| Crystal | Case | Theory | Remark | Result |
|---|---|---|---|---|
| Al-substituted rutile TiO2 (16-f.u. supercell, 2 Al_Ti, 1 oxygen vacancy) | lowest-energy ordering sampled, (110) thin film, 50% of the misfit with MoO2 accommodated elastically, Cm structure, undistorted rutile axes labeled so that a ≤ b | GGA-PBEsol | not checked against measurements; the rutile cell can't hold a distortion that may lower it; for one orientation of the dopants; undoped rutile TiO2 comes out much too soft; includes local shifts around the defects | mean polar displacement Δ_Ti along a 0.036 Å; site-averaged Ti polar displacement δ_b 0.036 Å; average polar displacement of Ti along c 0.029 Å |
| [Hf(CO3)(OH)2(H2O)3](aq) | pentagonal bipyramidal, singlet, ligand bound by 2 O; ligand, in any protonation state: carbonate | ωB97M-V/SMD//B3LYP-D4 with 12 explicit outer waters | - | sum of IAO charges on the outer-shell water molecules 0.02 e |
| Ta(NMe2)5 adsorbed on bare RuAl(110) | coverage 1.00 per nm², reacted: split into TaC8H24N4 (on Al and Ru), C2H5N (on Al and Ru) and H (on Ru), 1 Ta-N and 1 C-H bonds opened | vdW-DF2 | the same calculation in r2SCAN+rVV10 missed its lab check; other products may be lower | energy of reactive adsorption from the gas phase, negative for exothermic adsorption -0.64 eV |
| gas-phase dissociative electron attachment e⁻ + AsEt2 → AsEt + C2H5⁻ | - | r²SCAN-D4//ωB97X-D3(BJ) | not checked against measurements | 0 K thermochemical threshold energy 2.70 eV |
| Mg_Al substitutional defect in an Mo(110)/amorphous Al2O3/Mo(110) metal-insulator-metal stack | interface 1, 2.9 Å from the electrode's outer plane, site bound to 4 O, 8.9×10¹³ /cm² | r²SCAN | one site in one model; includes another atom's leaving its site | Bader electron transfer from the defect to the electrode -0.49; Mg–O bond length, the shortest bond of the Mg atom 1.96 Å; net Bader charge of the Mg atom 1.76 e |
| aqueous cleavage of the Si-O bond of Si(OH)3-OB(OH)3⁻ (a cluster model of borosilicate glass) by water (helped by H3PO4) | 3 additional explicit water molecules, 1 M etchant, associative mechanism | ωB97M-V/SMD//B3LYP-D4 | this method missed its lab check | gas-phase ΔE_el part of the activation Gibbs energy at 25 °C 154.2 kJ/mol; implicit solvation contribution to the free energy barrier at 25 °C -75.8 kJ/mol; ZPE correction to the activation free energy at 25 °C -6.9 kJ/mol; thermal correction to ΔH‡ at 25 °C (ZPE not included) -3.5 kJ/mol; ΔG‡ − ΔH‡ at 25 °C (entropic term, −TΔS‡) 6.8 kJ/mol |
| otherwise Cl-covered Si(001)-2×1 | reaction H* + H* → H2(g) (recombinative desorption) at the two atoms of one dimer (Ge-H and Ge-H), 2.36 nm² cell | r²SCAN+rVV10 | not checked against measurements | reaction energy with products at infinite separation 1.56 eV; reaction energy to the adsorbed products, before desorption 1.46 eV; desorption energy of the gas-phase product 0.10 eV |
| amorphous Al2O3 with 7.2 OH per nm² | reaction O-[C3H9Si]* + MoF6 → O-MoF5* + [C3H9Si]F at a full inhibitor layer of (dimethylamino)trimethylsilane (bound by SiMe3(NMe2) + H* → SiC3H9* + C2H7N; 2.7 per nm²), less one molecule per cell,, 1.11 nm² cell | r²SCAN+rVV10 | not checked against measurements; an unconfirmed saddle; one patch of a glass that a learned potential made; the slab has a lower form | ΔE‡ relative to the separated reactants 0.03 eV; activation barrier relative to the adsorbed state 1.06 eV |